Calculated properties

formula & symmetry & functional & MLIP equilibrium volume V$_0$ [A^3/atom] & formation energy of the structure optimised solely with a machine-learnt potential [eV per atom] & ML-potential energy above competing phases at the potential's own optimised structure [meV atom⁻¹] \\
\hline
monoclinic Mn$_2$Y$_2$O$_5$ & C2/m & a learned potential, which relaxed it where DFT didn't & 13.13 & -2.945 & 179 \\
monoclinic Pb$_2$Rb$_2$S$_3$ & C2/c & a learned potential, which relaxed it where DFT didn't & 31.27 & -0.860 & -18 \\
orthorhombic LaCs$_3$Sb$_2$ & Ibam & a learned potential, which relaxed it where DFT didn't & 51.37 & -0.743 & 59 \\
orthorhombic Nb$_6$Ti$_2$HfP & Cmcm & the learned potential PET-MAD, at its own relaxed structure and not DFT's & 17.55 & -0.366 & 1 \\
BaRuC2N2 & Cmcm & a learned potential, which relaxed it where DFT didn't & 17.91 & -0.092 & 487 \\
orthorhombic BeNaKO$_2$ & Pbcm & a learned potential, which relaxed it where DFT didn't & 11.92 & -2.086 & 66 \\
tetragonal CoMo$_2$Ta$_2$P & P4/m & the learned potential PET-OMATPES, at its own relaxed structure and not DFT's & 14.70 & -0.312 & 176 \\
tetragonal BaNaTe$_4$ & P4/nbm & the learned potential PET-MAD, at its own relaxed structure and not DFT's & 35.92 & -0.975 & 80 \\
tetragonal BeNiP & P4/nmm & the learned potential PET-OMATPES, at its own relaxed structure and not DFT's & 11.44 & -0.318 & 136 \\
UMoP & P-62m & the learned potential PET-OMATPES, at its own relaxed structure and not DFT's & 17.80 & -0.634 & 251 \\
triclinic Os$_2$CaN$_4$ & P-1 & the learned potential PET-MAD, at its own relaxed structure and not DFT's & 11.87 & -0.036 & 255 \\
monoclinic BeB$_2$O$_4$ & P2$_1$ & a learned potential, which relaxed it where DFT didn't & 9.41 & -2.728 & 103 \\
Tl2Hg3Se4 & C2/c & a learned potential, which relaxed it where DFT didn't & 26.88 & -0.317 & -22 \\
hexagonal Ir$_3$V$_2$Hf$_3$ & P6$_3$/mcm & a learned potential, which relaxed it where DFT didn't & 16.71 & -0.730 & 75 \\
GdScTa2B6 & R3m & the learned potential PET-OMATPES, at its own relaxed structure and not DFT's & 11.25 & -0.702 & 80 \\
monoclinic Cr$_5$SBr$_8$ & C2/m & a learned potential, which relaxed it where DFT didn't & 25.17 & -0.909 & 41 \\